Relaxed structures from a DFT study of randomly placed As atoms on Ru sites in Ru (P63/mmc); 12.0 per 100 lattice sites

They can include metastable forms, forms that only their symmetry keeps from distorting, and reference structures, such as a clean host or a free molecule. Many lattices were held, and may come from another functional. Learned potentials proposed many of the starting structures, and made any amorphous part.

A periodic cell (23 As and 169 Ru atoms), relaxed in PBEsol with the lattice free:
192
Lattice="5.4036 -9.3747 -8.5912 10.7483 0.0273 8.5217 -5.4159 -9.3408 8.5457" pbc="T T T"
As 6.6 -8.673 -5.555
Ru 5.311 -10.98 -5.423
Ru 4.017 -8.611 -5.377
Ru 6.722 -10.172 -3.383
Ru 2.689 -12.487 -3.27
Ru 5.386 -12.492 -3.291
Ru 9.38 -10.156 -3.27
As 8.153 -7.912 -3.33
Ru 4.03 -10.143 -3.245
Ru 2.724 -7.8 -3.224
Ru 5.427 -7.826 -3.175
Ru 4.075 -5.481 -3.188
Ru 1.364 -13.318 -1.151
Ru 6.695 -13.261 -1.17
Ru 5.308 -10.991 -1.182
Ru 7.939 -10.904 -1.18
Ru 9.316 -8.491 -1.169
Ru 2.672 -15.59 -1.117
Ru 4.015 -13.256 -1.143
Ru 2.638 -10.963 -1.149
As 10.484 -10.86 -1.063
Ru 3.97 -8.595 -1.087
Ru 1.364 -8.518 -1.088
Ru 2.719 -6.271 -1.082
Ru 5.374 -6.204 -1.068
As 1.357 -3.917 -1.102
Ru 4.083 -3.93 -1.073
As 6.622 -8.591 -0.996
Ru 8.081 -6.174 -1.027
As 12.196 -8.454 -0.899
As 3.959 -10.308 0.923
Ru -0.05 -17.142 0.962
Ru 2.692 -17.148 0.988
Ru 1.341 -14.887 1.036
Ru 4.016 -14.829 1.036
Ru 6.667 -14.824 1.016
As 10.97 -12.734 0.978
Ru 2.651 -12.537 1
Ru 5.302 -12.523 1.011
As 7.88 -12.431 0.988
Ru 12.042 -10.203 1.028
Ru 6.651 -10.107 1.032
Ru 14.758 -10.112 0.966
Ru 9.292 -10.029 1.018
Ru 10.713 -7.81 1.038
Ru 6.715 -5.444 1.044
Ru 9.45 -5.429 1.045
Ru 5.398 -3.1 1.04
Ru 1.334 -0.82 1.011
Ru 1.335 -10.115 1.073
Ru 0.002 -7.816 1.059
Ru 2.656 -7.786 1.058
Ru 8.068 -7.782 1.064
Ru 5.364 -7.726 1.092
Ru 13.498 -7.738 1.058
Ru 1.356 -5.479 1.074
Ru 4.035 -5.45 1.057
Ru -0.015 -3.129 1.068
Ru 2.674 -3.11 1.056
As 0.012 -12.55 1.17
Ru 9.423 -13.092 2.9
Ru 4.105 -17.953 3.108
Ru 5.375 -15.642 3.135
Ru 12.182 -13.322 3.133
Ru 3.978 -13.236 3.109
Ru 6.721 -13.228 3.135
Ru 5.342 -10.885 3.119
Ru 13.488 -10.925 3.111
Ru 12.128 -8.501 3.139
Ru 10.75 -6.22 3.148
Ru -0.013 -15.591 3.2
Ru 2.705 -15.602 3.188
Ru 8.101 -15.444 3.188
Ru -1.344 -13.302 3.225
Ru 1.369 -13.284 3.244
Ru 2.648 -10.968 3.233
Ru -0.018 -10.907 3.232
Ru 7.93 -10.865 3.199
As 10.701 -10.754 3.229
Ru -1.333 -8.583 3.203
Ru 1.29 -8.592 3.208
As 3.89 -8.588 3.169
Ru 6.731 -8.575 3.163
Ru 9.37 -8.497 3.171
Ru -0.002 -6.248 3.206
Ru 2.62 -6.196 3.211
Ru 8.133 -6.241 3.158
Ru 13.474 -6.231 3.18
Ru -1.346 -3.898 3.197
Ru 1.357 -3.896 3.151
Ru 9.482 -3.889 3.164
Ru 3.962 -3.84 3.181
As 6.845 -3.768 3.166
Ru 2.712 -1.604 3.162
Ru 5.35 -1.526 3.157
As 5.35 -6.239 3.259
As 8.159 -17.075 5.077
As 9.486 -14.561 5.249
Ru 10.81 -12.46 5.202
Ru 12.143 -10.073 5.222
Ru 6.735 -5.446 5.218
As 6.769 -0.925 5.194
As 4.032 -14.751 5.299
Ru 6.636 -14.76 5.304
Ru 12.131 -14.806 5.262
Ru -2.691 -12.469 5.313
Ru 0.023 -12.493 5.317
As 5.59 -12.412 5.282
Ru 8.137 -12.43 5.28
Ru -1.355 -10.134 5.334
Ru 6.707 -10.09 5.313
Ru 9.327 -10.08 5.284
Ru -2.72 -7.803 5.322
Ru -0.031 -7.8 5.331
Ru 5.371 -7.793 5.338
Ru 8.053 -7.773 5.313
Ru 10.769 -7.775 5.298
Ru -1.382 -5.46 5.33
Ru 1.3 -5.453 5.324
Ru 12.111 -5.455 5.272
Ru 3.984 -5.403 5.318
Ru 9.432 -5.429 5.295
Ru 8.118 -3.162 5.33
Ru 5.343 -3.133 5.324
Ru 10.772 -3.082 5.278
Ru 5.727 -17.364 5.439
Ru 1.286 -14.788 5.355
Ru 2.683 -12.525 5.365
Ru 1.291 -10.129 5.361
Ru 2.644 -7.766 5.377
Ru 2.676 -3.104 5.351
As 3.93 -10.01 5.556
As 10.744 -10.81 7.213
As 5.349 -6.213 7.327
Ru 9.366 -17.899 7.353
Ru 10.688 -15.556 7.366
Ru 5.324 -15.532 7.444
Ru -2.72 -10.872 7.439
Ru 9.421 -8.508 7.45
Ru 2.564 -6.201 7.417
Ru 8.107 -6.237 7.432
Ru 10.711 -6.246 7.444
Ru 6.785 -3.94 7.387
Ru 8.022 -1.552 7.412
Ru 10.701 -1.493 7.448
Ru 8.06 -15.453 7.487
Ru 1.299 -13.219 7.499
Ru 4.025 -13.225 7.529
Ru 6.732 -13.217 7.496
Ru 9.452 -13.136 7.527
Ru -0.055 -10.908 7.474
Ru 2.666 -10.902 7.494
Ru 5.402 -10.859 7.529
Ru 7.989 -10.879 7.47
Ru -4.082 -8.564 7.496
Ru -1.405 -8.588 7.47
Ru 1.314 -8.554 7.453
Ru 6.75 -8.566 7.457
Ru -0.048 -6.228 7.466
Ru 9.395 -3.882 7.457
Ru 4.006 -3.772 7.502
Ru 3.971 -8.478 7.584
Ru 4.036 -5.545 9.541
Ru 6.702 -14.781 9.581
Ru 9.403 -14.818 9.586
Ru 2.684 -12.45 9.576
Ru 5.393 -12.434 9.589
Ru 8.026 -12.43 9.623
Ru 1.301 -10.159 9.573
Ru 4.025 -10.153 9.589
Ru -1.392 -10.115 9.59
Ru 6.722 -10.108 9.625
Ru 9.415 -10.111 9.6
Ru -0.067 -7.756 9.561
Ru 8.076 -7.81 9.597
Ru 6.754 -5.549 9.594
Ru 9.415 -5.436 9.583
Ru 8.111 -3.08 9.566
Ru 5.471 -7.775 9.652
As 2.676 -7.718 9.67
Ru 1.284 -8.528 11.603
Ru 6.703 -13.226 11.74
Ru 5.362 -10.883 11.721
Ru 8.064 -10.889 11.719
Ru 2.698 -10.832 11.682
Ru 4.034 -8.576 11.694
Ru 6.734 -8.562 11.736
Ru 5.365 -6.192 11.707
Ru 8.058 -6.215 11.719
Ru 4.037 -10.131 13.848
Ru 5.429 -7.806 13.847
Ru 6.682 -10.098 13.862

A periodic cell (23 As and 169 Ru atoms), relaxed in PBEsol with the lattice free:
192
Lattice="-8.0725 9.343 -4.2657 -2.6999 4.6783 12.8295 10.7757 9.3521 -0.0034" pbc="T T T"
Ru -5.39 10.93 -3.253
Ru -6.722 8.54 -3.18
As -2.667 10.932 -3.181
Ru -4.027 13.278 -3.247
Ru -1.296 13.256 -3.238
Ru 0.007 15.62 -3.244
Ru 2.707 15.56 -3.226
Ru 1.378 17.885 -3.214
Ru -6.743 10.146 -1.194
Ru -4.018 10.1 -1.186
As -1.343 14.927 -1.185
Ru -3.992 5.441 -1.109
Ru 1.359 5.464 -1.098
Ru -5.325 7.797 -1.079
Ru -2.681 7.8 -1.117
Ru 0 7.796 -1.064
Ru 2.698 7.804 -1.066
Ru -1.282 10.141 -1.145
Ru 1.339 10.148 -1.065
Ru 4.013 10.114 -1.088
Ru 6.777 10.122 -1.084
Ru -5.333 12.499 -1.119
Ru -2.697 12.5 -1.122
Ru 0.016 12.466 -1.082
Ru 2.71 12.464 -1.062
Ru 8.069 12.451 -1.071
Ru 1.388 14.795 -1.073
Ru 4.018 14.8 -1.073
Ru 2.661 17.085 -1.106
Ru 0.014 17.182 -1.077
Ru -1.337 5.456 -1.039
Ru 5.401 12.486 -1.021
As -6.831 8.529 0.828
As -5.451 11.029 0.833
As -2.608 10.852 0.88
Ru 0.061 1.601 1.043
Ru -1.311 3.884 1.001
Ru 1.355 3.91 1.026
Ru 0.043 6.151 1.016
Ru 2.704 6.254 1.039
Ru 5.39 6.29 1.006
As 5.225 10.891 1.041
As 5.491 15.366 1
Ru -2.679 6.281 1.095
Ru 3.995 8.527 1.073
Ru 1.348 8.576 1.079
Ru 6.725 8.566 1.06
Ru -3.885 8.668 1.073
Ru -7.908 10.834 1.141
Ru 0.048 10.886 1.055
Ru 2.623 10.918 1.095
As 8.261 10.861 1.12
Ru -6.706 13.244 1.079
Ru 1.384 13.235 1.075
Ru 3.98 13.223 1.093
Ru 6.774 13.242 1.068
Ru -3.955 13.273 1.102
Ru 2.638 15.542 1.104
Ru -2.713 15.627 1.096
Ru 0.022 15.587 1.101
Ru -1.353 17.853 1.082
Ru 1.313 17.878 1.104
As -1.267 8.375 1.232
As -1.236 13.335 1.215
Ru -5.645 7.734 2.917
Ru -4.252 10.487 2.993
As -1.461 5.312 3.11
Ru 1.449 5.422 3.128
Ru -1.421 10.166 3.127
Ru 0.039 3.082 3.214
Ru 4 5.447 3.193
Ru -4.081 5.464 3.215
Ru 2.649 7.77 3.221
Ru 5.359 7.84 3.186
Ru 1.278 10.09 3.213
Ru 6.691 10.095 3.233
Ru 8.036 12.415 3.177
Ru -8.089 12.47 3.229
Ru 5.391 12.45 3.223
Ru 1.303 14.75 3.243
Ru -3.993 14.879 3.235
Ru -2.678 17.174 3.241
Ru 1.33 19.485 3.212
Ru 4.02 10.084 3.257
Ru 9.499 10.094 3.259
Ru 0.006 12.442 3.256
Ru 2.68 12.43 3.261
Ru -2.599 12.522 3.275
As -5.329 12.75 3.33
Ru 4.048 14.683 3.269
Ru -1.345 14.852 3.306
As 2.519 16.947 3.341
Ru -0.051 17.122 3.264
Ru -0.156 7.562 3.385
As -6.752 10.145 3.389
Ru -3.06 8.072 3.55
Ru -2.672 6.103 5.295
As -1.267 8.74 5.324
Ru 0.005 10.916 5.348
Ru 2.678 10.86 5.319
Ru 5.366 10.902 5.348
As 8.101 10.912 5.287
Ru -2.769 10.952 5.273
Ru -9.406 13.259 5.326
Ru 6.722 13.259 5.341
Ru 5.397 15.536 5.307
Ru 0.015 20.243 5.334
Ru -1.297 3.824 5.366
Ru 2.757 6.227 5.366
Ru 1.353 8.566 5.388
Ru 4.034 8.558 5.356
Ru -8.103 10.91 5.414
Ru -5.383 10.948 5.422
Ru -6.743 13.239 5.415
Ru -1.344 13.236 5.36
Ru 1.345 13.232 5.363
Ru 4.042 13.23 5.351
Ru -3.997 13.284 5.42
Ru 2.702 15.534 5.429
Ru -5.365 15.564 5.409
Ru -2.692 15.611 5.393
Ru 0.006 15.58 5.396
Ru -3.99 17.945 5.371
Ru -1.358 17.916 5.385
Ru 1.33 17.936 5.403
Ru 4.011 17.904 5.357
As 0.157 6.121 5.481
As -4.291 8.607 5.532
Ru -2.611 7.765 7.306
Ru -1.324 5.442 7.505
Ru -5.45 7.728 7.546
Ru 2.713 7.807 7.478
Ru -6.745 10.123 7.486
Ru 1.322 10.132 7.47
Ru 4.067 10.129 7.493
Ru 6.745 10.123 7.519
Ru -4.035 10.16 7.537
Ru -1.371 10.159 7.478
Ru -8.069 12.436 7.497
Ru -5.373 12.465 7.491
Ru -2.661 12.461 7.486
Ru -0.029 12.457 7.478
As 2.698 12.45 7.464
Ru 5.44 12.457 7.473
Ru 8.098 12.454 7.523
Ru -6.702 14.798 7.52
Ru -4.039 14.82 7.507
Ru -1.343 14.801 7.5
Ru 4.052 14.808 7.505
Ru 6.742 14.806 7.45
Ru 1.332 14.853 7.508
Ru -0.003 17.131 7.499
Ru 2.695 17.14 7.468
Ru -5.361 17.155 7.485
Ru -2.675 17.159 7.5
Ru -1.33 19.493 7.484
Ru 1.344 19.484 7.504
Ru -0.011 21.776 7.49
Ru 1.381 5.518 7.56
Ru 0.046 7.826 7.595
Ru -2.718 6.222 9.546
As -4.017 8.545 9.53
Ru -0.014 6.204 9.645
Ru -1.41 8.624 9.593
As 1.349 8.587 9.635
Ru -8.068 10.901 9.649
Ru -5.403 10.912 9.622
Ru 2.724 10.929 9.642
Ru 5.38 10.934 9.616
Ru -2.665 10.969 9.629
Ru -0.023 10.957 9.613
Ru -6.717 13.171 9.597
Ru -4.019 13.201 9.629
Ru -1.352 13.229 9.626
Ru 1.336 13.208 9.63
Ru 6.749 13.253 9.596
Ru 5.415 15.542 9.643
Ru -2.622 15.615 9.618
Ru -0.052 15.605 9.626
Ru -1.339 17.919 9.632
Ru 1.338 17.941 9.62
Ru 4.027 17.927 9.643
Ru 4.07 13.19 9.658
As 2.705 15.595 9.714
As -1.364 5.44 11.74
Ru -2.693 7.835 11.732
Ru 0.012 7.861 11.733
Ru 2.691 12.486 11.735
Ru 5.399 12.489 11.745
Ru 6.763 14.787 11.724
Ru 1.327 10.15 11.77
Ru 4.052 10.144 11.77

A periodic cell (23 As and 169 Ru atoms), relaxed in PBEsol with the lattice free:
192
Lattice="1.3154 -2.3468 12.846 -12.0832 -7.021 0.0301 6.7183 -11.6931 -4.2897" pbc="T T T"
Ru -5.314 -17.144 -3.297
Ru -3.996 -14.761 -3.256
Ru 5.371 -12.488 -3.266
Ru 4.006 -10.071 -3.3
Ru -2.684 -17.176 -3.199
Ru -1.344 -14.891 -3.191
Ru 1.363 -14.878 -3.185
As 0.061 -12.706 -3.169
Ru 2.704 -12.357 -3.074
As 5.471 -10.979 -1.28
Ru -4.022 -17.936 -1.074
Ru -2.641 -15.612 -1.063
Ru -0.003 -15.599 -1.055
As -5.24 -15.448 -1.09
Ru -6.708 -13.261 -1.052
Ru -1.359 -13.256 -1.071
Ru -4.003 -13.176 -1.081
Ru -5.419 -10.905 -1.124
Ru -0.008 -10.895 -1.093
Ru 3.957 -8.572 -1.095
Ru -4.033 -8.536 -1.086
Ru 2.679 -6.266 -1.051
Ru 1.346 -3.88 -1.079
Ru 1.33 -13.329 -0.999
Ru 4.112 -13.29 -1.022
Ru -8.046 -10.898 -1.021
Ru -2.746 -10.922 -0.959
As 2.492 -10.869 -1.049
Ru -6.712 -8.583 -1.039
Ru -1.361 -8.534 -0.971
Ru 1.337 -8.51 -1.036
Ru -2.677 -6.233 -1.019
Ru 0.011 -6.173 -0.997
Ru -0.038 -12.462 1.002
Ru -4.051 -5.447 1.041
Ru -5.358 -17.15 1.121
Ru -2.715 -17.161 1.093
Ru -6.729 -14.917 1.105
Ru -4.01 -14.866 1.12
Ru 1.369 -14.873 1.07
Ru -1.338 -14.806 1.082
As -5.453 -12.594 1.1
Ru -8.076 -12.456 1.073
Ru -2.621 -12.543 1.101
Ru 2.652 -12.479 1.09
Ru -9.359 -10.123 1.073
Ru -6.684 -10.133 1.087
Ru -1.297 -10.125 1.086
Ru 1.308 -10.145 1.12
Ru 4.004 -10.125 1.08
As -3.97 -9.951 1.109
Ru -10.734 -7.781 1.087
Ru -8.034 -7.815 1.072
Ru -5.394 -7.758 1.12
Ru -2.642 -7.752 1.101
Ru 0 -7.762 1.058
Ru 2.712 -7.808 1.057
Ru -6.699 -5.475 1.091
Ru -1.322 -5.425 1.084
Ru 1.378 -5.445 1.06
Ru -2.695 -3.101 1.144
Ru 0.019 -3.109 1.053
As 5.271 -12.392 1.225
As 1.29 -13.204 3.096
As -2.719 -6.131 3.094
Ru 1.398 -3.906 3.122
Ru 0.058 -1.581 3.11
Ru -4.038 -17.977 3.18
Ru -1.363 -17.931 3.181
Ru -5.378 -15.595 3.208
Ru -2.681 -15.591 3.209
Ru -0.029 -15.639 3.184
Ru -4.024 -13.253 3.204
Ru 6.708 -13.209 3.229
Ru 2.714 -10.955 3.236
Ru -8.032 -10.912 3.207
Ru -2.697 -10.899 3.19
Ru -0.028 -10.892 3.231
Ru -9.396 -8.552 3.227
Ru -6.699 -8.587 3.229
As 1.378 -8.587 3.19
Ru 4.028 -8.611 3.194
Ru -8.062 -6.245 3.228
Ru 0.066 -6.226 3.185
Ru 2.693 -6.196 3.181
Ru -4.013 -3.873 3.231
Ru 2.595 -15.597 3.281
Ru -6.73 -13.278 3.25
Ru -1.308 -13.258 3.251
Ru 4.043 -13.266 3.257
Ru -5.371 -10.872 3.279
Ru 5.357 -10.889 3.269
Ru -1.326 -8.618 3.254
Ru -4.01 -8.514 3.282
Ru -5.407 -6.239 3.262
Ru -1.305 -3.842 3.258
As 0.217 -3.172 5.203
Ru -0.02 -17.256 5.34
As -2.704 -17.143 5.327
Ru -6.715 -14.848 5.318
Ru -4.05 -14.791 5.346
Ru -1.292 -14.802 5.339
Ru 2.545 -12.723 5.303
Ru -5.356 -12.464 5.287
Ru -2.719 -12.47 5.308
Ru 5.359 -12.474 5.331
Ru -8.083 -12.446 5.325
Ru 4.054 -10.111 5.337
Ru -10.732 -7.8 5.336
Ru 0.069 -7.817 5.306
Ru -1.441 -5.65 5.259
Ru 1.346 -5.488 5.325
Ru -4.036 -19.534 5.364
Ru -5.384 -17.153 5.353
Ru 4.125 -14.917 5.351
Ru -0.055 -12.392 5.434
Ru -4.03 -10.167 5.362
Ru -1.311 -10.194 5.378
Ru 1.361 -10.185 5.368
Ru -9.331 -10.122 5.353
Ru -6.715 -10.148 5.379
Ru -8.068 -7.808 5.364
Ru -5.407 -7.786 5.391
Ru 2.702 -7.763 5.383
Ru -6.737 -5.479 5.36
Ru -4.091 -5.422 5.442
Ru -2.735 -3.196 5.416
As -2.704 -7.872 5.502
As 1.313 -14.915 5.569
As 2.751 -11.13 7.287
As -1.595 -13.28 7.418
As -6.748 -13.176 7.381
Ru 1.328 -8.505 7.428
Ru 0.022 -6.285 7.409
As -1.442 -3.929 7.438
Ru -1.372 -17.989 7.52
Ru -4.068 -17.914 7.525
Ru -0.034 -15.793 7.48
Ru -5.347 -15.648 7.464
Ru -2.716 -15.606 7.479
Ru 2.674 -15.615 7.548
Ru -4.137 -13.282 7.491
Ru 4.019 -13.3 7.497
Ru 6.683 -13.206 7.475
Ru -8.099 -10.866 7.513
Ru -5.37 -10.88 7.515
Ru -2.672 -10.901 7.498
Ru 5.381 -10.904 7.459
Ru 0.083 -10.833 7.539
Ru -9.435 -8.606 7.502
Ru -6.728 -8.591 7.507
Ru -1.336 -8.578 7.524
Ru 4.06 -8.458 7.511
Ru -5.399 -6.26 7.518
Ru 2.627 -6.208 7.495
Ru 1.298 -3.899 7.478
Ru -4.063 -8.624 7.55
Ru -2.717 -6.208 7.561
Ru 0.864 -13.359 7.934
Ru 2.664 -12.335 9.538
Ru -4.005 -14.819 9.634
Ru -1.391 -14.79 9.608
Ru 4.018 -10.132 9.608
Ru -8.074 -7.85 9.644
Ru -2.722 -7.865 9.645
Ru 2.677 -7.722 9.635
Ru 1.301 -5.44 9.62
Ru 0.004 -3.056 9.645
Ru -5.376 -17.232 9.663
Ru -5.424 -12.48 9.663
Ru -2.761 -12.455 9.685
Ru -8.119 -12.445 9.674
Ru -9.411 -10.161 9.656
Ru -4.053 -10.165 9.663
Ru -6.744 -10.141 9.659
Ru -1.395 -10.125 9.66
As 1.36 -9.926 9.718
Ru -5.399 -7.814 9.66
Ru -0.01 -7.813 9.653
As -1.347 -5.704 9.685
Ru -4.137 -5.481 9.678
As -6.703 -14.914 9.771
As -0.222 -12.378 9.893
Ru 1.356 -3.914 11.745
Ru -8.095 -10.915 11.814
Ru -9.417 -8.617 11.76
Ru -6.737 -8.604 11.794
Ru -4.053 -8.584 11.799
Ru -5.427 -6.274 11.787
Ru -2.737 -6.253 11.8
Ru -0.002 -6.243 11.841
As -1.39 -3.822 11.92
